Calculated properties

Fe3Se4Br [Pmn21]
functional: r2SCAN+rVV10
density: 5.12 g/cm³
cohesive energy: 3.50 eV/atom

fcc NbH2
functional: r²SCAN
incompressibility: 187 GPa

Ca4FeCo(CN)4 [C2/m]
functional: r²SCAN
ΔE_f: -0.5 eV/atom

Ta3SeI7 [P3m1]
functional: r2SCAN+D3
ΔE_f: -0.6 eV/atom

Na2NiF4 [P21/c], element: Na
functional: r²SCAN
average binding energy of the Na atoms: 5.50 eV/atom
average voltage for complete sodium deintercalation: 5.50 V
relative volume increase over the lattice with all sodium extracted: 53.0 %
energy above competing phases after complete Na removal: 40 meV per atom
energy per unit mass of cathode active material vs. Na: 1632 Wh/kg

ZrMnSi [P4/nmm]
functional: r2SCAN+rVV10
density: 6.11 g/cm³
ΔE vs. competing phases: 49 meV per atom
cohesive energy: 5.49 eV/atom
density of states at the Fermi level: 0.58 per eV per atom

VCoP2 [P-3m1]
functional: r²SCAN
calculated energy gap: 0.0 eV

Cs2ScInBr6 [Fm-3m]
functional: G0W0 from r2SCAN (with r2SCAN's spin-orbit coupling added)
calculated G0W0+SOC direct band gap: 4.10 eV
calculated energy of the minimum direct gap above E_g in G₀W₀ with SO coupling: 0.00 eV